According to TASK, a regular Si-Si bond with added N near the interface of nitrided SiO2 on Si(001) (1.2 Å into the Si from interface 1) (remark: one site in one model; the same calculation in HSE06 missed its lab check) has a 0/-1 trap level above the silicon valence band edge of 0.37 eV.